* reaction Ni(iPr-dad)2(g) + 42/5 chd(g) → Ni(s) + 42/5 C6H6(g) + 6 C2H4(g) + 4 HCN(g) + 52/5 H2(g), chd: 1,3-cyclohexadiene, iPr-dad: 1,4-diisopropyl-1,4-diazabutadiene: ωB97M(2) with measured sublimation enthalpies (remark: the same calculation in ωB97M-V missed its lab check) Δ$_{r}$H(298 K) 7.00 eV
* reaction W(C6H6)2(g) + 12 N2O(g) → W(s) + C6H6(g) + 6 CO2(g) + 3 H2(g) + 12 N2(g): ωB97M-V with measured sublimation enthalpies (remark: this method missed its lab check) Δ$_{r}$H(298 K) -38.68 eV